the reaction AlH2(EtCp)* → AlH2* + (EtCp)* on Al-terminated Ni2Al3(10-11) was studied in harmonic transition-state theory on r2SCAN+rVV10//rev-vdW-DF2 (remark: the same calculation in rev-vdW-DF2 missed its lab check on barriers), where its log10 of the site-normalized backward rate constant in s⁻¹ at unit coverages, 300 °C equals 4.8 and its reactive sticking coefficient at 300 °C (log10) equals 0.0.
NH3* + O* -> NH2* + OH* on Ir (100) was studied in harmonic transition-state theory on r2SCAN+rVV10//rev-vdW-DF2 (remark: the same calculation in rev-vdW-DF2 missed its lab check on barriers), where its log10 of the site-normalized backward rate constant in s⁻¹ at unit coverages, 300 °C equals 5.1.
Within harmonic transition-state theory on optB88-vdW//rev-vdW-DF2, the reaction AlCpCl* → AlCl* + (Cp)* on Al-terminated NiAl(100) (remark: the same calculation in rev-vdW-DF2 missed its lab check on barriers) is found to have a log10 of the site-normalized backward rate constant in s⁻¹ at unit coverages, 300 °C of -2.7.
the reaction SiH4* + Br* → SiH3* + HBr* on Si-terminated hexagonal MoSi2(10-11) was studied in harmonic transition-state theory on r2SCAN+rVV10//rev-vdW-DF2 (remark: the same calculation in rev-vdW-DF2 missed its lab check on barriers), where its log10 of the site-normalized backward rate constant in s⁻¹ at unit coverages, 300 °C equals 1.4.
Within harmonic transition-state theory on optB88-vdW//rev-vdW-DF2, SiH3CH3* scission to SiH2CH3* + H* on Si-terminated PtSi (011) (axis convention b < a < c) precovered by 17.7 Pt nm⁻² (in-plane cell area 1.58 nm²) (remark: the same calculation in rev-vdW-DF2 missed its lab check on clean surfaces' barriers; an adsorbed state may be short-lived; no saddle was found on the path) is found to have a log10 of the site-normalized backward rate constant in s⁻¹ at unit coverages, 300 °C of 5.7.
the reaction SiFI3* → SiFI2* + I* on Si-terminated HfSi(210) (axes b < c < a) was studied in harmonic transition-state theory on r2SCAN+rVV10//rev-vdW-DF2 (remark: the same calculation in rev-vdW-DF2 missed its lab check on barriers; it probably has a faster way to split; no saddle, as the path falls straight to the products), where its log10 of the site-normalized backward rate constant in s⁻¹ at unit coverages, 300 °C equals 4.0 and its reactive sticking coefficient at 300 °C (log10) equals 0.0.
Within harmonic transition-state theory on rev-vdW-DF2, SiH4* → SiH3* + H* on Rh(111) already carrying 11.9 × 10¹⁴ F adatoms/cm² (in-plane cell area 1.01 nm²) (remark: this method missed its lab check on clean surfaces' barriers; an adsorbed state may be short-lived) is found to have a log10 of the site-normalized backward rate constant in s⁻¹ at unit coverages, 300 °C of 12.5.
Within harmonic transition-state theory on RPBE//rev-vdW-DF2, the reaction Me-amd* → CH3NC(CH3)NCH2* + H* on Ru(10-15) precovered with 23.6 B per nm² (1.35 nm² cell, Me-amd: N,N'-dimethylacetamidinate) (remark: the surface itself rearranges; the barrier may be far too high, as the path may not begin at the reactant's lowest pose; the search may have missed a lower arrangement of the layer; the barrier may be too low, as DFT didn't follow the whole path) is found to have a log10 of the site-normalized backward rate constant in s⁻¹ at unit coverages, 300 °C of -7.9.
Within harmonic transition-state theory on r2SCAN+rVV10//rev-vdW-DF2, dissociation of adsorbed SiHCl3 into adsorbed SiHCl2 and adsorbed Cl on Ni-terminated δ-Ni2Si(100), axes ordered b < a < c, at a CH2CHCH2 precoverage of 2.9 nm⁻² (in-plane cell area 1.05 nm²) (remark: the same calculation in rev-vdW-DF2 missed its lab check on clean surfaces' barriers; the barrier may be too high, as the path starts above the reactants' lowest state; the layer rearranges into a higher form than its reference, and a lower one may exist) is found to have a log10 of the site-normalized backward rate constant in s⁻¹ at unit coverages, 300 °C of 3.4 and a log₁₀ of the reaction probability per gas-surface collision at 300 °C, without blocking by the layer of -1.2.
the reaction TaHCp2* → TaCp2* + H* on N-terminated ε-TaN(10-11) was studied in harmonic transition-state theory on RPBE//rev-vdW-DF2, where its log10 of the site-normalized backward rate constant in s⁻¹ at unit coverages, 300 °C equals 5.8.
the elementary step Si(CH3)2(CHCH2)* → Si(CH3)(CHCH2)* + CH3* over Al/Cu-terminated CuAl2(101) (θ phase) was studied in harmonic transition-state theory on optB88-vdW//rev-vdW-DF2 (remark: the same calculation in rev-vdW-DF2 missed its lab check on barriers; the surface itself rearranges), where its log10 of the site-normalized backward rate constant in s⁻¹ at unit coverages, 300 °C equals 7.7.
the surface reaction HI(a) → H(a) + I(a) over Si-terminated TaSi2(10-12) precovered by Si at 7.9 per nm² (in-plane cell area 1.53 nm²) was studied in harmonic transition-state theory on r2SCAN+rVV10//rev-vdW-DF2 (remark: the same calculation in rev-vdW-DF2 missed its lab check on clean surfaces' barriers; the surface itself rearranges), where its log10 of the site-normalized backward rate constant in s⁻¹ at unit coverages, 300 °C equals 1.7.